DFT results

When VAgCl₃ (P6₃/mmc) (double counting: following, kelvin: 600) is calculated with PBEsol+DMFT at 600 K, paramagnetic, the PM-phase electronic gap within DMFT is 0.6 eV, the largest long-lived local moment of the paramagnet along a single axis from dynamical mean-field theory is 2.9 μB and the largest DMFT instantaneous on-site magnetic moment (z component) is 3.02 μB.